{"formula": "monoclinic HfO2", "sg": "P21/c", "case": "Sr on Hf's site next to interstitial Cu, in its lowest form at each charge", "xc": "HSE06", "remark": "not checked against measurements", "defect relaxation volume for q = 0 [Å3]": 19.7}
{"formula": "gallium arsenide (GaAs)", "case": "Hf replacing Ga (Hf(Ga)), most stable geometry for each charge state", "xc": "HSE06", "defect relaxation volume for q = 0 [Å3]": 12.5, "(dE_f/dε_∥)_min over orientations, (001) biaxial strain, tension positive, q = 0 [meV/%]": -80, "upper bound over defect orientations of the formation energy change per unit tensile biaxial strain in the (001) plane, defect charge 0 [meV/%]": -35, "lowest slope of formation energy vs. tensile strain among defect orientations, uniaxial stress along [110], charge 0 [meV/%]": -39, "rate of change of the formation energy with uniaxial-stress tensile strain along [110], q = 0, highest value over orientations [meV/%]": -17}
{"formula": "monoclinic gallium oxide", "case": "Sn-Zn pair (Sn(Ga)–Zn(Ga)), most stable geometry for each charge state", "xc": "HSEsol", "remark": "not checked against measurements", "defect relaxation volume for q = 0 [Å3]": 9.4, "slope of the defect formation energy versus biaxial strain in the (001) plane (tensile positive) for charge state 0 [meV/%]": -156, "strain coefficient of the formation energy for uniaxial stress along [100], tension positive, charge state q = 0 [meV/%]": -32}
{"formula": "CuAu-type In0.5Ga0.5As", "case": "Nb replacing Ga (Nb(Ga)), alloy with ordered site occupancies, energetically preferred defect structure taken separately for each charge", "xc": "DD-r2SCAN", "remark": "not checked against measurements", "defect relaxation volume for q = 0 [Å3]": 8.2, "slope of the defect formation energy versus biaxial strain in the (001) plane (tensile positive) for charge state 0 [meV/%]": -50, "strain coefficient of the formation energy under uniaxial tensile stress along [100] of the tetragonal cell, charge 0 [meV/%]": -24}
{"formula": "gallium nitride (GaN)", "case": "As-Mg pair (As(N)–Mg(Ga)), most stable geometry for each charge state", "xc": "DD-r2SCAN", "remark": "not checked against measurements", "defect relaxation volume for q = 0 [Å3]": 18.3, "slope of the defect formation energy versus biaxial strain in the (001) plane (tensile positive) for charge state 0 [meV/%]": -494, "strain coefficient of the formation energy for uniaxial stress along [100], tension positive, charge state q = 0 [meV/%]": -166}
{"formula": "sinoite (disilicon dinitride oxide)", "case": "C-H pair (C(N)–H(i)), most stable geometry for each charge state", "xc": "r²SCAN", "remark": "not checked against measurements", "defect relaxation volume for q = 0 [Å3]": 2.5, "slope of the defect formation energy versus biaxial strain in the (001) plane (tensile positive) for charge state 0 [meV/%]": -13, "strain coefficient of the formation energy for uniaxial stress along [100], tension positive, charge state q = 0 [meV/%]": -1}
{"formula": "4H-silicon carbide", "sg": "P63mc", "case": "Mg-Ti pair (Mg(Si)–Ti(Si)), most stable geometry for each charge state", "xc": "DD-r2SCAN", "remark": "not checked against measurements", "ΔV_rel (q = -2, EF = EV) [Å3]": 13.4, "relaxation volume in charge state -2 with the Fermi level at the conduction band minimum [Å3]": 12.4, "sensitivity of the defect formation energy to biaxial tensile strain in the (001) plane, charge state -2, electron chemical potential at the VBM [meV/%]": -310, "strain derivative of the defect formation energy for uniaxial stress along [100] (tensile strain positive), charge state -2, EF at the VBM, minimum over defect orientations [meV/%]": -141, "upper limit over orientations of the formation energy vs. tensile strain slope, uniaxial stress along [100], charge -2, Fermi energy at the valence band edge [meV/%]": -92}
{"formula": "Ti", "sg": "P63/mmc", "case": "interstitial He, most stable site, He next to 3 Ti", "xc": "r²SCAN", "remark": "rough, from a coarse k-mesh", "relaxation volume ΔV_rel [Å3]": 7.7}
{"formula": "aluminum nitride (AlN)", "case": "Y-Zr pair (Y(Al)–Zr(Al)), most stable geometry for each charge state", "xc": "HSE06", "remark": "not checked against measurements", "defect relaxation volume for q = 0 [Å3]": 21.5, "slope of the defect formation energy versus biaxial strain in the (001) plane (tensile positive) for charge state 0 [meV/%]": -589, "lowest slope of formation energy vs. tensile strain among defect orientations, uniaxial stress along [100], charge 0 [meV/%]": -230, "rate of change of the formation energy with uniaxial-stress tensile strain along [100], q = 0, highest value over orientations [meV/%]": -199}
{"formula": "silicon (Si)", "case": "Au-Se pair (Au(Si)–Se(Si)), most stable geometry for each charge state", "xc": "r²SCAN", "remark": "the spin is unsure", "ΔV_rel (q = +1, EF = EV) [Å3]": 9.2, "relaxation volume in charge state +1 with the Fermi level at the conduction band minimum [Å3]": 6.3, "sensitivity of the defect formation energy to biaxial tensile strain in the (001) plane, charge state +1, electron chemical potential at the VBM [meV/%]": -70, "strain derivative of the defect formation energy for uniaxial stress along [110] (tensile strain positive), charge state +1, EF at the VBM, minimum over defect orientations [meV/%]": -59, "upper limit over orientations of the formation energy vs. tensile strain slope, uniaxial stress along [110], charge +1, Fermi energy at the valence band edge [meV/%]": -7}
{"formula": "hafnium disilicide (HfSi2)", "sg": "Cmcm", "case": "N-vacancy pair (N(i)–V(Si)), Si vacancy at Wyckoff 4c, nearest Si neighbor at 2.39 Å", "xc": "r²SCAN", "defect relaxation volume (216-site supercell) [Å3]": 4.7, "separation between the defect atom and its nearest Si neighbour [Å]": 1.75, "separation between the N defect and the vacancy center [Å]": 1.99, "Bader charge on the N point-defect atom [e]": -1.99}
{"formula": "tungsten (W)", "case": "Au-vacancy pair (Au(W)–V(W)), in the lowest-energy configuration along its migration path", "xc": "RPBE", "remark": "the same calculation in PBEsol missed its lab check", "relaxation volume ΔV_rel [Å3]": -4.6}
{"formula": "alpha-alumina", "case": "Ge-N pair (Ge(Al)–N(O)), most stable geometry for each charge state", "xc": "DD-r2SCAN", "remark": "the pair may not be bound; not checked against measurements", "ΔV_rel (q = -2, EF = EV) [Å3]": 16.1, "relaxation volume in charge state -2 with the Fermi level at the conduction band minimum [Å3]": 0.0, "sensitivity of the defect formation energy to biaxial tensile strain in the (001) plane, charge state -2, electron chemical potential at the VBM [meV/%]": -724, "strain derivative of the defect formation energy for uniaxial stress along [100] (tensile strain positive), charge state -2, EF at the VBM, minimum over defect orientations [meV/%]": -279, "upper limit over orientations of the formation energy vs. tensile strain slope, uniaxial stress along [100], charge -2, Fermi energy at the valence band edge [meV/%]": -235}
{"formula": "beta-silicon nitride", "case": "Hf-O pair (Hf(Si)–O(N)), most stable geometry for each charge state", "xc": "HSE06", "remark": "not checked against measurements", "ΔV_rel (q = +1, EF = EV) [Å3]": 10.3, "relaxation volume in charge state +1 with the Fermi level at the conduction band minimum [Å3]": 12.5, "sensitivity of the defect formation energy to biaxial tensile strain in the (001) plane, charge state +1, electron chemical potential at the VBM [meV/%]": -235, "strain derivative of the defect formation energy for uniaxial stress along [100] (tensile strain positive), charge state +1, EF at the VBM, minimum over defect orientations [meV/%]": -150, "upper limit over orientations of the formation energy vs. tensile strain slope, uniaxial stress along [100], charge +1, Fermi energy at the valence band edge [meV/%]": -3}
{"formula": "Mo3Al", "sg": "Pm-3n", "case": "interstitial He, another low site, He next to 3 Mo and 1 Al, 1.68 Å from the nearest ideal Al site", "xc": "r²SCAN", "remark": "rough, from a coarse k-mesh", "relaxation volume ΔV_rel [Å3]": 6.8}
{"formula": "monoclinic ZrO2", "sg": "P21/c", "case": "Ge on Zr's site next to Nb on Zr's site, in its lowest form at each charge", "xc": "r²SCAN", "remark": "not checked against measurements", "ΔV_rel (q = -2, EF = EV) [Å3]": 9.4, "relaxation volume in charge state -2 with the Fermi level at the conduction band minimum [Å3]": 9.2}
{"formula": "hexagonal La2O3", "sg": "P-3m1", "case": "Hf on La's site next to Y on La's site, in its lowest form at each charge", "xc": "HSE06", "remark": "not checked against measurements", "ΔV_rel (q = +1, EF = EV) [Å3]": -8.7, "relaxation volume in charge state +1 with the Fermi level at the conduction band minimum [Å3]": -7.9, "sensitivity of the defect formation energy to biaxial tensile strain in the (001) plane, charge state +1, electron chemical potential at the VBM [meV/%]": 203, "strain derivative of the defect formation energy for uniaxial stress along [100] (tensile strain positive), charge state +1, EF at the VBM, minimum over defect orientations [meV/%]": 28, "upper limit over orientations of the formation energy vs. tensile strain slope, uniaxial stress along [100], charge +1, Fermi energy at the valence band edge [meV/%]": 41}
{"formula": "α-quartz silica", "sg": "P3221", "case": "C-Sn pair (C(Si)–Sn(Si)), most stable geometry for each charge state", "xc": "r²SCAN", "remark": "not checked against measurements", "defect relaxation volume for q = 0 [Å3]": -12.2, "slope of the defect formation energy versus biaxial strain in the (001) plane (tensile positive) for charge state 0 [meV/%]": 49, "lowest slope of formation energy vs. tensile strain among defect orientations, uniaxial stress along [100], charge 0 [meV/%]": -19, "rate of change of the formation energy with uniaxial-stress tensile strain along [100], q = 0, highest value over orientations [meV/%]": 73}
{"formula": "Ti2N", "sg": "P42/mnm", "case": "interstitial Ar, most stable site, Ar next to 6 Ti and 6 N", "xc": "r²SCAN", "remark": "rough, from a coarse k-mesh", "relaxation volume ΔV_rel [Å3]": 12.5}
{"formula": "zinc-blende InP", "sg": "F-43m", "case": "Bi on In's site, in its lowest form at each charge", "xc": "r²SCAN", "ΔV_rel (q = +2, EF = EV) [Å3]": 12.8, "relaxation volume in charge state +2 with the Fermi level at the conduction band minimum [Å3]": 40.2, "sensitivity of the defect formation energy to biaxial tensile strain in the (001) plane, charge state +2, electron chemical potential at the VBM [meV/%]": -50, "formation energy change per unit tensile strain under [110] uniaxial stress, q = +2, EF at the valence band maximum [meV/%]": -25}
{"formula": "cadmium selenide (CdSe)", "sg": "P63mc", "case": "vacant selenium site at a basal (0001) fault of type I2, charge state 0", "xc": "r2SCAN (VASP)", "relaxation volume far from the fault [Å3]": -35.1}
{"formula": "cubic boron arsenide", "case": "Mn replacing B (Mn(B)), most stable geometry for each charge state", "xc": "r²SCAN", "remark": "not checked against measurements", "ΔV_rel (q = -1, EF = EV) [Å3]": 17.3, "relaxation volume in charge state -1 with the Fermi level at the conduction band minimum [Å3]": 18.4, "sensitivity of the defect formation energy to biaxial tensile strain in the (001) plane, charge state -1, electron chemical potential at the VBM [meV/%]": -233, "formation energy change per unit tensile strain under [110] uniaxial stress, q = -1, EF at the valence band maximum [meV/%]": -115}
{"formula": "zircon-type hafnium silicate", "case": "P-Ti pair (P(Si)–Ti(Hf)), most stable geometry for each charge state", "xc": "DD-r2SCAN", "remark": "not checked against measurements", "defect relaxation volume for q = 0 [Å3]": -3.6}
{"formula": "rutile GeO2", "sg": "P42/mnm", "case": "vanadium (V, which isn't a vacancy) on Ge's site, in its lowest form at each charge", "xc": "HSE06", "remark": "not checked against measurements", "ΔV_rel (q = -1, EF = EV) [Å3]": 4.3, "relaxation volume in charge state -1 with the Fermi level at the conduction band minimum [Å3]": -4.2}
{"formula": "rutile tin dioxide", "case": "Mo replacing Sn (Mo(Sn)), most stable geometry for each charge state", "xc": "DD-r2SCAN", "remark": "not checked against measurements", "ΔV_rel (q = +1, EF = EV) [Å3]": -4.1, "relaxation volume in charge state +1 with the Fermi level at the conduction band minimum [Å3]": 4.6}
{"formula": "vanadium disilicide (VSi2)", "sg": "P6222", "case": "C bound to the Si vacancy, C coordination: 5 Si + 5 V", "xc": "r²SCAN", "remark": "rough, from a coarse k-mesh", "relaxation volume ΔV_rel [Å3]": -7.1}
{"formula": "c-boron nitride", "case": "Be-vacancy pair (Be(B)–V(N)), most stable geometry for each charge state", "xc": "r²SCAN", "remark": "not checked against measurements", "defect relaxation volume for q = 0 [Å3]": 0.5, "slope of the defect formation energy versus biaxial strain in the (001) plane (tensile positive) for charge state 0 [meV/%]": -19, "lowest slope of formation energy vs. tensile strain among defect orientations, uniaxial stress along [110], charge 0 [meV/%]": -25, "rate of change of the formation energy with uniaxial-stress tensile strain along [110], q = 0, highest value over orientations [meV/%]": 6}
{"formula": "cubic Sc2O3", "sg": "Ia-3", "case": "Al on Sc's site next to Zr on Sc's site, in its lowest form at each charge", "xc": "DD-r2SCAN", "remark": "not checked against measurements", "ΔV_rel (q = +1, EF = EV) [Å3]": -6.8, "relaxation volume in charge state +1 with the Fermi level at the conduction band minimum [Å3]": -5.5, "biaxial strain coefficient of the defect formation energy ((001) plane, tensile positive), lowest value over all orientations, charge state +1, Fermi energy at the valence-band edge [meV/%]": 89, "maximum dE_f/dε over defect orientations for biaxial tensile strain in the (001) plane, q = +1, EF at the VBM [meV/%]": 92, "strain derivative of the defect formation energy for uniaxial stress along [110] (tensile strain positive), charge state +1, EF at the VBM, minimum over defect orientations [meV/%]": 26, "upper limit over orientations of the formation energy vs. tensile strain slope, uniaxial stress along [110], charge +1, Fermi energy at the valence band edge [meV/%]": 42}
{"formula": "zinc telluride (ZnTe)", "case": "Bi replacing Zn (Bi(Zn)), most stable geometry for each charge state", "xc": "HSE06", "remark": "not checked against measurements", "defect relaxation volume for q = 0 [Å3]": 27.6, "slope of the defect formation energy versus biaxial strain in the (001) plane (tensile positive) for charge state 0 [meV/%]": -76, "lowest slope of formation energy vs. tensile strain among defect orientations, uniaxial stress along [110], charge 0 [meV/%]": -46, "rate of change of the formation energy with uniaxial-stress tensile strain along [110], q = 0, highest value over orientations [meV/%]": -28}
{"formula": "molybdenum phosphide (MoP)", "sg": "P-6m2", "case": "Cl bound to the Mo vacancy, Cl coordination: 2 Mo + 6 P", "xc": "r²SCAN", "remark": "rough, from a coarse k-mesh", "relaxation volume ΔV_rel [Å3]": 10.1}
{"formula": "magnesium oxide (MgO)", "case": "Ti-vacancy pair (Ti(Mg)–V(Mg)), most stable geometry for each charge state", "xc": "r²SCAN", "remark": "not checked against measurements", "ΔV_rel (q = -1, EF = EV) [Å3]": 2.9, "relaxation volume in charge state -1 with the Fermi level at the conduction band minimum [Å3]": -6.9}
{"formula": "wurtzite beryllium oxide", "sg": "P63mc", "case": "B-F pair (B(Be)–F(O)), most stable geometry for each charge state", "xc": "HSE06", "remark": "not checked against measurements", "defect relaxation volume for q = 0 [Å3]": 5.2, "slope of the defect formation energy versus biaxial strain in the (001) plane (tensile positive) for charge state 0 [meV/%]": -135, "lowest slope of formation energy vs. tensile strain among defect orientations, uniaxial stress along [100], charge 0 [meV/%]": -130, "rate of change of the formation energy with uniaxial-stress tensile strain along [100], q = 0, highest value over orientations [meV/%]": 44}